formula, symmetry, case, functional, result
Ga3ScO6, Cm, on the lattice of Ga3AlO6, PBEsol, mean nearest-neighbor separation 1.843 Å; ⟨d⟩ from the Sc site to its 6 NNs 2.049 Å
CuZnO2, No. 156, +1.12% shear strain between [1-100] and [0001], r2SCAN, mean nearest-neighbor separation 1.943 Å; smallest first-neighbour distance of zinc 1.941 Å; longest Zn–neighbour distance in the first coordination sphere 2.008 Å
CoAgCu, No. 156, +1.5% shear strain between [11-20] and [0001], PBEsol, mean nearest-neighbor separation 2.525 Å; smallest first-neighbour distance of silver 2.639 Å; longest Ag–neighbour distance in the first coordination sphere 2.739 Å
RbB2C6, No. 38, on the lattice of CsB2C6, PBE, mean nearest-neighbor separation 1.667 Å; ⟨d⟩ from the Rb site to its 12 NNs 3.430 Å
W2GeSiO8, No. 47, +6.75% shear strain between [001] and [100], PBE, mean nearest-neighbor separation 1.888 Å; smallest first-neighbour distance of oxygen 1.831 Å; longest O–neighbour distance in the first coordination sphere 2.035 Å
TaSTe, No. 216, on the lattice of ReSTe, PBE, mean nearest-neighbor separation 2.558 Å; ⟨d⟩ from the Ta site to its 3 NNs 2.419 Å
TiN, Fm-3m, on the lattice of ZrN, PBE, mean nearest-neighbor separation 2.300 Å; ⟨d⟩ from the Ti site to its 6 NNs 2.300 Å
BaCaHf2O6, No. 123, on the lattice of SrCaHf2O6, PBE, mean nearest-neighbor separation 2.228 Å; ⟨d⟩ from the Ba site to its 12 NNs 2.932 Å
Nb5N6, No. 193, "-2.4% biaxial strain in the (10-10) plane, other dimensions held", PBE, mean nearest-neighbor separation 2.115 Å; smallest first-neighbour distance of niobium 2.102 Å; longest Nb–neighbour distance in the first coordination sphere 2.188 Å
Cu2ZnSnS3Se, P1, "+3.6% uniaxial strain along [010], other dimensions held", r2SCAN, mean nearest-neighbor separation 2.365 Å; smallest first-neighbour distance of zinc 2.367 Å; longest Zn–neighbour distance in the first coordination sphere 2.474 Å
Ge3Si, No. 164, "+2% biaxial strain in the (11-20) plane, other dimensions held", LDA, mean nearest-neighbor separation 2.430 Å; smallest first-neighbour distance of germanium 2.422 Å; longest Ge–neighbour distance in the first coordination sphere 2.491 Å
BaCaAu2Si2, Pmm2, "-4.5% uniaxial strain along [001], other dimensions held", PBEsol, mean nearest-neighbor separation 2.673 Å; smallest first-neighbour distance of calcium 3.240 Å; longest Ca–neighbour distance in the first coordination sphere 3.355 Å